[B2GP-PLYP-D3(BJ)//ωB97X-D3(BJ)] gas-phase dissociative electron attachment e⁻ + AlH(iBu) → AlH + iBu⁻ (remark: not checked against measurements): thermodynamic energy threshold E_thr at 0 K = 1.81 eV
[DFT (r2SCAN)] interstitial H near the interface of nitrided SiO2 on 4H-SiC(11-20), 6.8 Å into the 4H-SiC from interface 2, bonded to 1 C at charge +1, bonded to 4 Si at charge -1 (remark: one site in one model; the same calculation in HSE06 missed its lab check): (+1/-1) charge transition level above the VBM of 4H-SiC = 1.38 eV
[optB88-vdW//rev-vdW-DF2] reaction Ir(acac)(CO)2* → Ir(CH3C(O)CHC(CH2)O)(CO)2* + H* on Si-terminated IrSi(011) (axes b < a < c), acac: acetylacetonate (remark: the same calculation in rev-vdW-DF2 missed its lab check): transition-state energy relative to the adsorbed reactant = 0.45 eV, saddle-point energy with respect to the gaseous reactant = -2.19 eV
[r2SCAN on r2SCAN+rVV10 geometries] densified SiO2 glass, reaction Si-O + HF → Si-F + H-O of one molecule with one Si-O bond, lowest located in a site search for this bond type (remark: the same calculation in r2SCAN+rVV10 missed its lab check on reaction energies; the glass is a bond-switching model): product-state energy with the free molecule plus empty glass as the zero of energy (negative = more stable) = -1.08 eV